Simulation summary

PET-OMAD-S (machine-learned potential) run on Hf2Zr2Te3S2Se3, two-dimensional crystal finished: energy of mixing from Hf2Zr2S5Se3 and Hf2Zr2Te5Se3 as such sheets = -3.517 meV/atom